Calculated properties

h-boron nitride [P6_3/mmc], carbon–vacancy defect pair (CB–VN), at the measured lattice, charge +1, spin 1/2, about C2v symmetry, nucleus: B with 3 N at 1.44 to 1.50 Å, 2.45 Å from the atom with the most spin, mean of 2 alike | PBEsol on HSE06 geometries | isotropic ¹¹B hyperfine coupling constant: 6.71 MHz | b(¹¹B) (A∥ = a + 2b): 1.72 MHz | ¹¹B quadrupolar coupling constant CQ: 3.35 MHz | Voronoi spin population of the atom: 0.008 electrons
4H-SiC [P63mc], Al on Si's site next to B on C's site, 4H polytype, charge -1, spin 1/2, on the hexagonal site of Si and the quasi-cubic site of C, about Cs symmetry, nucleus: B with 3 Si at 1.91 Å and 1 Al at 2.12 Å, part of the defect and with the most spin | r²SCAN on HSE06 geometries (remark: in a test radical the isotropic part was over 25% off the all-electron value) | isotropic ¹¹B hyperfine coupling constant: 42.8 MHz | b(¹¹B) (A∥ = a + 2b): 31.7 MHz